Sc4Ru3Si, (110)-oriented film, about 9 Å thick (on the ordered crystal's own axes), with Ir for the outermost Ru | PBEsol | mean nearest-neighbor separation: 2.672 Å | thickness between the outermost atoms: 7.369 Å | shortest interatomic distance between a substituted site and the remainder of the film: 2.583 Å
MoRuGe, (11-20) film, about 8 Å thick (on the ordered crystal's own axes), with Co for the outermost Ru | PBEsol | mean nearest-neighbor separation: 2.448 Å | thickness between the outermost atoms: 6.571 Å | shortest interatomic distance between a substituted site and the remainder of the film: 2.319 Å